Computed values

compound, symmetry, case, functional, remark, Seebeck coefficient at 300 K (doping 1e+18 per cm³) [μV/K], Seebeck coefficient at 300 K (doping 1e+19 per cm³) [μV/K], Seebeck coefficient at 300 K (doping 1e+20 per cm³) [μV/K]
rhombohedral Bi2Se4Sn, #166, n-type carriers, r²SCAN + SOC, "The undoped crystal's own electrons and holes change the coefficient by 10 μV/K or more up to 10¹⁸ per cm³ at 300 K, up to 10¹⁹ at 600 K and up to 10²⁰ at 900 K, and the second set's often at heavier doping and lower temperature too. Those values, of which some even have their sign reversed, hang on the gap, and on giving electrons and holes the same relaxation time. r2SCAN usually makes a gap too narrow. HSE06 gives these bands a gap of 0.20 eV", -101, -108, -44